First-principles data

Na3Ce2CdS6 (C2/m) / r2SCAN meta-GGA / nearest-neighbour Ce–S distance: 2.78 Å / nearest-neighbour Cd–S distance: 2.79 Å / nearest-neighbour Na–S distance: 2.90 Å
MnN₂F₄ (No. 12) / r2SCAN+U+rVV10 / minimum N–N interatomic distance: 1.09 Å / nearest-neighbour Mn–F distance: 1.74 Å
Fe6Ge2C (P4/mmm) / r2SCAN meta-GGA / nearest-neighbour Fe–C distance: 1.93 Å / minimum Fe–Fe interatomic distance: 2.50 Å / nearest-neighbour Fe–Ge distance: 2.57 Å
V₆PtAs (No. 200) / r2SCAN meta-GGA / minimum V–V interatomic distance: 2.37 Å / nearest-neighbour V–As distance: 2.66 Å / nearest-neighbour V–Pt distance: 2.67 Å
Pb2(CO3)F2 (Pbcn) / r2SCAN meta-GGA / nearest-neighbour C–O distance: 1.29 Å / nearest-neighbour Pb–F distance: 2.45 Å
CsKCd₂P₂ (No. 164) / r2SCAN+rVV10 / nearest-neighbour Cd–P distance: 2.54 Å / nearest-neighbour K–Cd distance: 3.50 Å / nearest-neighbour Cs–P distance: 3.81 Å
Zr₄AuGaC₂ (No. 187) / r2SCAN meta-GGA / nearest-neighbour Zr–C distance: 2.30 Å / nearest-neighbour Zr–Au distance: 2.96 Å / nearest-neighbour Zr–Ga distance: 2.97 Å
Pr₂Cu₂O₂TeSe (No. 99) / r2SCAN meta-GGA / nearest-neighbour Pr–O distance: 2.37 Å / nearest-neighbour Cu–Se distance: 2.50 Å / nearest-neighbour Cu–Te distance: 2.66 Å
Ta₂GeB (No. 194) / r2SCAN meta-GGA / nearest-neighbour Ta–B distance: 2.26 Å / nearest-neighbour Ta–Ge distance: 2.70 Å
Ba₂Pd₆P₃ (No. 189) / r2SCAN meta-GGA / nearest-neighbour Pd–P distance: 2.40 Å / nearest-neighbour Ba–Pd distance: 3.13 Å
Ba2Ga2Sn (C2/m) / r2SCAN meta-GGA / minimum Ga–Ga interatomic distance: 2.43 Å / nearest-neighbour Ga–Sn distance: 2.74 Å / nearest-neighbour Ba–Ga distance: 3.41 Å / nearest-neighbour Ba–Sn distance: 3.58 Å
MgRhSn (P-62m) / r2SCAN meta-GGA / nearest-neighbour Rh–Sn distance: 2.70 Å / nearest-neighbour Mg–Rh distance: 2.86 Å
LaTiIr₂Al (No. 119) / r2SCAN meta-GGA / nearest-neighbour Ir–Al distance: 2.55 Å / nearest-neighbour Ti–Ir distance: 2.55 Å / nearest-neighbour La–Ir distance: 3.20 Å
Ba₂Sr₃Mg₂ (No. 65) / r2SCAN meta-GGA / nearest-neighbour Sr–Mg distance: 3.61 Å / nearest-neighbour Ba–Mg distance: 3.76 Å / minimum Sr–Sr interatomic distance: 4.23 Å
PaCoAl (No. 189) / r2SCAN meta-GGA / nearest-neighbour Co–Al distance: 2.52 Å / nearest-neighbour Pa–Co distance: 2.82 Å
Ac₄CuO₇ (No. 12) / r2SCAN+U / nearest-neighbour Cu–O distance: 1.92 Å / nearest-neighbour Ac–O distance: 2.36 Å
Mn3In2Br8 (C2/m) / r2SCAN+U+rVV10 / nearest-neighbour Mn–Br distance: 2.65 Å / nearest-neighbour In–Br distance: 3.16 Å
Y₂In₃Ge₃ (No. 47) / r2SCAN meta-GGA / nearest-neighbour Y–Ge distance: 3.00 Å / nearest-neighbour In–Ge distance: 3.03 Å / minimum In–In interatomic distance: 3.12 Å
Sc₄Rh₅Cu (No. 123) / r2SCAN meta-GGA / nearest-neighbour Rh–Cu distance: 2.63 Å / nearest-neighbour Sc–Rh distance: 2.70 Å
Mg₅Ag₄Al₄ (No. 87) / r2SCAN meta-GGA / nearest-neighbour Ag–Al distance: 2.66 Å / nearest-neighbour Mg–Ag distance: 2.73 Å
CaMnOsP₂ (No. 119) / r2SCAN meta-GGA / nearest-neighbour Mn–P distance: 2.36 Å / nearest-neighbour Os–P distance: 2.36 Å / nearest-neighbour Ca–P distance: 3.06 Å
RhPd3As2 (Ibam) / r2SCAN meta-GGA / nearest-neighbour Pd–As distance: 2.40 Å / nearest-neighbour Rh–As distance: 2.44 Å
S (No. 70) / r2SCAN+rVV10 / minimum S–S interatomic distance: 2.05 Å
Ca₂Ni₅Si₄ (No. 69) / r2SCAN meta-GGA / nearest-neighbour Ni–Si distance: 2.27 Å / nearest-neighbour Ca–Si distance: 3.01 Å
Sr₂TiMoO₆ (No. 47) / r2SCAN+U / nearest-neighbour Ti–O distance: 1.93 Å / nearest-neighbour Mo–O distance: 1.95 Å / nearest-neighbour Sr–O distance: 2.74 Å
ZrNbB₄ (No. 191) / r2SCAN meta-GGA / minimum B–B interatomic distance: 1.81 Å / nearest-neighbour Nb–B distance: 2.45 Å / nearest-neighbour Zr–B distance: 2.53 Å
Y₂Ni₂Pt (No. 71) / r2SCAN meta-GGA / minimum Ni–Ni interatomic distance: 2.37 Å / nearest-neighbour Ni–Pt distance: 2.58 Å / nearest-neighbour Y–Ni distance: 2.77 Å
HfMnAs₂ (No. 164) / r2SCAN meta-GGA / nearest-neighbour Mn–As distance: 2.63 Å / nearest-neighbour Hf–As distance: 2.68 Å
CdMnGeCl₆ (No. 102) / r2SCAN+U+rVV10 / nearest-neighbour Mn–Cl distance: 2.53 Å / nearest-neighbour Cd–Cl distance: 2.62 Å / nearest-neighbour Ge–Cl distance: 2.64 Å
TiIrS4 (P2/m) / r2SCAN+rVV10 / nearest-neighbour Ir–S distance: 2.38 Å / nearest-neighbour Ti–S distance: 2.40 Å
MoCr₃ (No. 225) / r2SCAN meta-GGA / minimum Cr–Cr interatomic distance: 2.60 Å / nearest-neighbour Mo–Cr distance: 2.60 Å
Na₂MnHf₂Te₆ (No. 12) / r2SCAN+rVV10 / nearest-neighbour Hf–Te distance: 2.88 Å / nearest-neighbour Mn–Te distance: 2.92 Å / nearest-neighbour Na–Te distance: 3.16 Å